DFT results

Task: estimate the rev-vdW-DF2 result for the elementary step Ru(CO)4* + * → Ru(CO)3* + CO* on Ru(0001) (remark: this method puts whole depositions too far uphill).
Answer: ΔE of reaction with adsorbates at infinite separation -0.49 eV

Q: What does optB88-vdW//rev-vdW-DF2 give for the surface reaction BHF_ads → BF_ads + H_ads on single-crystal Mo(111) (remark: not checked against measurements)?
A: The ΔE of reaction with adsorbates at infinite separation is -0.16 eV.